First-principles data

Ta<sub>2</sub>TiNb<sub>3</sub> in R-3m was studied in RPA@r²SCAN, where its formation energy equals 0.15 eV per atom.
Within GGA-PBEsol, Sn<sub>5</sub>Ge<sub>4</sub>Si<sub>3</sub> in P3m1 is found to have a formation energy of 0.13 eV per atom.